DFT results

MnGeN2 [Pna21], Sb substituting for Ge, 1 in 8 / HSE06 / total magnetization of the cell: 1 μ_B / largest single-site spin moment (m<sub>max</sub>): 4.199 μ_B
In<sub>3</sub>AlP<sub>2</sub>As<sub>2</sub> [C2, monoclinic], neutral P antisite on the In site (site 2 of 2), 32-atom cell / r2SCAN (remark: doubtful) / total magnetization of the cell: 0.222 μ_B / largest single-site spin moment (m<sub>max</sub>): 0.029 μ_B
monoclinic In<sub>2</sub>Ge<sub>2</sub>O<sub>7</sub>, Sr replacing In, 1 in 6 / HSE06 / total magnetization of the cell: 1 μ_B
CrSbSe [P2<sub>1</sub>3, cubic], neutral Sb antisite on the Se site, 24-atom cell / LDA (remark: doubtful: the moment doesn't fit the electron count, so bands are partly filled on this k-mesh) / total magnetization of the cell: 24.11 μ_B / largest single-site spin moment (m<sub>max</sub>): 3.432 μ_B
ZnAl2O4 spinel [Fd-3m], Cd substituting for Al, 1 in 16 / TASK / total magnetization of the cell: 0.995 μ_B / largest single-site spin moment (m<sub>max</sub>): 0.111 μ_B
BaCuBiTe<sub>3</sub> [P-1, triclinic], Ti replacing Bi, 1 in 6 / PBEsol / total magnetization of the cell: 1 μ_B / largest single-site spin moment (m<sub>max</sub>): 0.838 μ_B
Rb<sub>4</sub>CdP<sub>2</sub> [R-3m, rhombohedral], Ge replacing P, 1 in 8 / DD-RSH-CAM / total magnetization of the cell: 1 μ_B / largest single-site spin moment (m<sub>max</sub>): 0.272 μ_B
NaLa<sub>2</sub>C<sub>3</sub>O<sub>9</sub>F [P-6m2, hexagonal], N replacing O (3-fold site), 1 in 27 / LDA / total magnetization of the cell: 1 μ_B / largest single-site spin moment (m<sub>max</sub>): 0.829 μ_B
InGa<sub>5</sub>Al<sub>2</sub>N<sub>8</sub> [P-4m2, tetragonal], Si replacing N (next to 1 Al and 3 Ga), 1 in 16 / PBEsol / total magnetization of the cell: 0.934 μ_B / largest single-site spin moment (m<sub>max</sub>): 0.191 μ_B
Zn<sub>2</sub>GeO<sub>4</sub> [I4<sub>1</sub>/amd, tetragonal], Bi replacing Ge, 1 in 4 / r2SCAN (remark: doubtful) / total magnetization of the cell: 0.375 μ_B / largest single-site spin moment (m<sub>max</sub>): 0.065 μ_B
Cd<sub>5</sub>Zn<sub>3</sub>Se<sub>6</sub>Te<sub>2</sub> [R3m, rhombohedral], In replacing Zn (site 1 of 3), 1 in 9 / PBEsol+D3(BJ) (remark: doubtful) / total magnetization of the cell: 0.111 μ_B / largest single-site spin moment (m<sub>max</sub>): 0.023 μ_B
Al₂MnWO₈ [Cmmm, #65], Ga_Al center, site fraction 1/4 / PBEsol / total magnetization of the cell: 6 μ_B / largest single-site spin moment (m<sub>max</sub>): 2.464 μ_B